At the r2SCAN+U level, RbCoF₃ (Cmcm, orthorhombic) shows a B/G of 2.12, a P-wave velocity VP of 4.79 km/s, a S-wave velocity VS of 2.58 km/s, a Debye velocity of 2.88 km/s, a Debye characteristic temperature of 351 K and a minimal lattice thermal conductivity (k_min) of 0.93 W/(m·K). Measurements on RbCoF3 (perovskite (cubic), Pm-3m) find a longitudinal speed of sound of 5.286 km/s (295 K, Hill average from single-crystal constants, ultrasonic pulse), a transverse speed of sound of 2.888 km/s (295 K, Hill average from single-crystal constants, ultrasonic pulse) and a Debye temperature of 397.3 K (295 K, from elastic constants, from room-temperature elastic constants, Hill average). At the r2SCAN level, Y3Ir2PdAl3 (P-62m) (remark: metallic, and in good metals electrons carry most of the heat) shows a B/G of 3.11, a P-wave velocity VP of 4.61 km/s, a S-wave velocity VS of 2.19 km/s, a Debye velocity of 2.46 km/s, a Debye characteristic temperature of 273 K and a minimal lattice thermal conductivity (k_min) of 0.70 W/(m·K). According to r2SCAN+rVV10, SrPS₄ (P1̄, triclinic) has a B/G of 2.80, a P-wave velocity VP of 3.79 km/s, a S-wave velocity VS of 1.86 km/s, a Debye velocity of 2.09 km/s, a Debye characteristic temperature of 214 K and a minimal lattice thermal conductivity (k_min) of 0.49 W/(m·K). At the r2SCAN level, Cu3TaTe2S2 (Cmm2) shows a B/G of 1.54, a P-wave velocity VP of 3.47 km/s, a S-wave velocity VS of 2.05 km/s, a Debye velocity of 2.27 km/s, a Debye characteristic temperature of 236 K and a minimal lattice thermal conductivity (k_min) of 0.51 W/(m·K). According to r2SCAN, Ca₂Pd₄As₃P (P4̄m2, tetragonal) (remark: metallic, and in good metals electrons carry most of the heat) has a B/G of 4.99, a P-wave velocity VP of 4.43 km/s, a S-wave velocity VS of 1.76 km/s, a Debye velocity of 2.00 km/s, a Debye characteristic temperature of 224 K and a minimal lattice thermal conductivity (k_min) of 0.63 W/(m·K). At the r2SCAN level, TaPt₉Ga₂ (P4/mmm, tetragonal) (remark: metallic, and in good metals electrons carry most of the heat) shows a B/G of 2.83, a P-wave velocity VP of 4.36 km/s, a S-wave velocity VS of 2.14 km/s, a Debye velocity of 2.40 km/s, a Debye characteristic temperature of 289 K and a minimal lattice thermal conductivity (k_min) of 0.78 W/(m·K). At the r2SCAN level, Y₄Ir₇Sn₆ (Im3̄m, cubic) (remark: metallic, and in good metals electrons carry most of the heat) shows a B/G of 1.69, a P-wave velocity VP of 4.73 km/s, a S-wave velocity VS of 2.72 km/s, a Debye velocity of 3.02 km/s, a Debye characteristic temperature of 334 K and a minimal lattice thermal conductivity (k_min) of 0.78 W/(m·K). According to r2SCAN, Ba₃Cu₂Sc₂O₅S₂ (I4/mmm, tetragonal) has a B/G of 1.87, a P-wave velocity VP of 5.39 km/s, a S-wave velocity VS of 3.01 km/s, a Debye velocity of 3.35 km/s, a Debye characteristic temperature of 391 K and a minimal lattice thermal conductivity (k_min) of 0.97 W/(m·K).